First-principles data

AuIn (space group P6₃/mmc, hexagonal) by TM -> density of states within about 0.2 eV of the Fermi level 0.419 states/eV per atom, mean Fermi velocity 10.21 10⁵ m/s